r²SCAN gives Mn3HgTe4 (space group P1) (-1.5% [010] uniaxial strain) a maximum distance from Hg to its first-shell neighbors of 2.841 angstrom and a mean transverse strain ε_trans of 0.482 %.
r²SCAN gives ordered Hg0.5Zn0.5Se (space group Cm) (pressure: 1 GPa) a maximum distance from Hg to its first-shell neighbors of 2.658 angstrom and a (V − V_0)/V_0 of -1.667 %.